Q: What does PBE+D3 give for ordered Si0.5Ge0.5O2 (space group I41md, no. 109) (remark: doubtful: it includes the strain energy of another functional's geometry)?
A: The mixing enthalpy with respect to P42/mnm SiO2 and P42/mnm GeO2 is 23.76 meV atom⁻¹.

Task: estimate the DFT-LDA result for a neutral Ta-on-Mo antisite defect in NbMo2TaS8 (space group P-6m2, no. 187) (relative to the pure elements, supercell of 36 atoms) (remark: doubtful: it includes the strain energy of another functional's geometry).
Answer: E_f -0.51 eV